Computed values

When tetragonal HfNb₄Mo₅ in #123 is calculated with DFT (r2SCAN), the theoretical Eg is 0.00 eV.
We ran r²SCAN+rVV10 on Rb(H2S)(SH) in P-1 and found that its convex hull distance ΔE_hull is 12 meV/atom, its E_coh per atom is 2.87 eV per atom and its density is 2.25 g/cm^3.